When a vacancy on the Al sublattice in AlN (μ_tot(q = +1) = 2 μB, μ_tot(q = 0) = 3 μB) is calculated with HISS (remark: may be a broken-symmetry spin state), the mass-weighted displacement ΔQ between charge states +1 and 0 is 1.08 amu^½ Å and the ΔR_max between charge states +1 and 0 is 0.10 Å. When an O atom (bonded to 2 In and 1 Ga at 1.84 to 2.08 Å) in a-In-Ga-O (cation ratio In:Ga = 2:1) (quenched, defect-free, sample ID 1) is calculated with r²SCAN (remark: such values missed their lab check; a learned potential made the glass), the ¹⁷O quadrupolar coupling constant C_Q is 5.51 MHz and the electric-field-gradient (EFG) asymmetry η is 0.58. We ran rev-vdW-DF2 on the reaction TiCl3* → TiCl2* + Cl* on Al-terminated Al3Ti(110) (remark: this method puts whole depositions too far uphill) and found that its ΔE of reaction with adsorbates at infinite separation is 0.28 eV. We ran r2SCAN-D4//PBE0-D3(BJ) on the gas-phase reaction W(OH)5 → W(OH)4 + OH (remark: not checked against measurements) and found that its bond dissociation enthalpy (BDE) at 298 K is 405.4 kJ mol⁻¹. We ran r2SCAN+rVV10 on one triplet O2 molecule in non-crystalline SiCN hydrogenated to 21 at.% H (cell formula Si46N32C26H28) (guest stationary in the most stable position of one cell, its centre 2.49 Å from the nearest atom of the empty glass, nearest guest–host pair O–H at 2.44 Å) (remark: the glass is a bond-switching model; the search can miss sites where the gas takes an electron or reacts; for the intact gas, which may also react with the glass) and found that its maximum guest harmonic frequency in the frozen-host approximation is 1590 cm⁻¹, its harmonic vibrational frequency of the guest's 2nd highest mode with the glass atoms frozen is 130 cm⁻¹, its 3rd highest harmonic normal-mode frequency of the gas species with the glass network fixed is 90 cm⁻¹, its 4th highest harmonic eigenfrequency of the guest with the glass immobilised is 80 cm⁻¹, its 5th highest harmonic eigenfrequency of the guest with the glass immobilised is 70 cm⁻¹ and its 6th highest harmonic eigenfrequency of the guest with the glass immobilised is 40 cm⁻¹. We ran rev-vdW-DF2 on r2SCAN+rVV10 geometries on one Nb atom on free-standing graphene with a divacancy whose 4 rim atoms are replaced by O (remark: the same calculation in r2SCAN+rVV10 missed its lab check; a lower state that displaces an atom of the sheet isn't counted) and found that its E_sheet + E_free atom − E_sheet+atom at the most stable site is 4.63 eV and its relative energy of the deepest site (zero: adatom on pristine sheet) is -3.16 eV. When gaseous SnFBr⁻ (doublet, anion of: bromofluorotin) is calculated with ωB97X-D3(BJ), the harmonic vibrational frequency of mode 1 of 3 (ascending order) is 116 cm⁻¹, the harmonic vibrational frequency of mode 2 of 3 (ascending order) is 196 cm⁻¹ and the harmonic vibrational frequency of mode 3 of 3 (ascending order) is 487 cm⁻¹. We ran RPBE ΔSCF on r2SCAN+rVV10 geometries on a Mo atom (in ClMo; bonded to Cl, and to 4 W of the surface) of the adsorbed product of the step MoCl3* → MoCl2* + Cl* (earlier: MoCl5 dissociates at its bond to Cl, then the fragment gives Cl to the face) on uncovered (110) face of tungsten (coverage = 0.88/nm2) (remark: its lab check passed, but had no case like this; one Cl had left the Mo atom beforehand, which the equation doesn't show; its calibration, in a metal, may not carry over; the product may have lower forms; less sure for a transition metal in a compound) and found that its Mo 3d5/2 binding energy (referenced to the Fermi level, calibrated to one measured line) is 227.18 eV. We ran HSE06 on H interstitial in an amorphous Ga-Zn mixed oxide (Ga:Zn = 1:2 by moles of metal) (156-atom supercell, sample 3) (remark: a learned potential made the glass; not checked against measurements; the RPA puts such levels lower in energy) and found that its +1/-1 charge-state transition level measured downward from the CBM (each charge at its preferred site, non-hydride configurations excluded at -1) is -0.50 eV and its defect level +1/-1 below EC (positive = below the CBM), with each charge state at its minimum-energy site is -0.50 eV. We ran rev-vdW-DF2//PBE0-D3(BJ) on the gas-phase reaction CH3CCC(CH3)O → CH3C(O)CCCH2 + H (remark: not checked against measurements) and found that its 298 K enthalpy of reaction is 359.3 kJ mol⁻¹. We ran r2SCAN-D4//PBE0-D3(BJ) on the gas-phase reaction In(NMe2)2(OH) → In(NMe2)2 + OH (remark: not checked against measurements) and found that its bond dissociation enthalpy (BDE) at 298 K is 323.6 kJ mol⁻¹. When the gas-phase ion-pair formation e⁻ + IrMe(CO) → Ir(CO)⁺ + CH3⁻ + e⁻ is calculated with B2GP-PLYP-D3(BJ)//ωB97X-D3(BJ) (remark: not checked against measurements; includes a large, rough spin-orbit shift), the thermochemical threshold Eth(0 K) is 11.23 eV. We ran LAK on r2SCAN geometries on an O atom (bonded to 2 In and 2 Ga; 3.61 Å from the defect) at interstitial H (charge +1; as a hydroxyl; nearest metals Zn at 2.4 Å, Ga at 2.5 Å, In at 2.6 Å, In at 2.9 Å and Ga at 3.0 Å) in a-InGaZnO (In:Ga:Zn = 3:2:1) (remark: such values missed their lab check; a learned potential made the glass) and found that its ¹⁷O quadrupolar coupling constant C_Q is -2.53 MHz. We ran ωB97M-V//PBE0-D3(BJ) on the gas-phase reaction Ti(OMe)4(NMe3) → Ti(OMe)4 + NMe3 (remark: not checked against measurements) and found that its bond dissociation enthalpy (BDE) at 298 K is 63.3 kJ mol⁻¹, its Gibbs free energy of reaction at 298 K and 1 bar is 7 kJ mol⁻¹, its Gibbs free energy of reaction at 500 K and 1 bar is -28 kJ mol⁻¹ and its Gibbs free energy of reaction at 700 K and 1 bar is -63 kJ mol⁻¹. When the protolytic cleavage of a ligand from TiBr4 by (CH3)3CNH2 yielding Ti((CH3)3CNH)Br3 and HBr in the gas phase is calculated with transition-state theory with Eckart tunneling on PBE0-D3(BJ)//ωB97X-D3(BJ) (remark: the same calculation in ωB97M-V missed its lab check on rates), the log10(k∞/cm³ molecule⁻¹ s⁻¹) at 100 °C is -20.2, the log10(k∞/cm³ molecule⁻¹ s⁻¹) at 200 °C is -19.1, the log10(k∞/cm³ molecule⁻¹ s⁻¹) at 300 °C is -18.4 and the log10(k∞/cm³ molecule⁻¹ s⁻¹) at 400 °C is -17.8. We ran r2SCAN ΔSCF on an O atom (neighbours Ga at 1.82 Å (which has 4 O), Zn at 1.92 Å (4 O), In at 2.05 Å (5 O)) in amorphous InGaZnO4 of low density (4.75 g/cm³) (defect-free, quenched sample 3) (remark: not checked against measurements; a learned potential made the glass) and found that its ΔBE(O 1s) relative to the O mean in the defect-free film is 0.00 eV.